Simulation summary

| Compound | Symmetry | Method | Atomic volume [Å^3/atom] |
|---|---|---|---|
| monoclinic LiMnF₄ | P2₁/c, no. 14 | HSE06 hybrid DFT | 11 |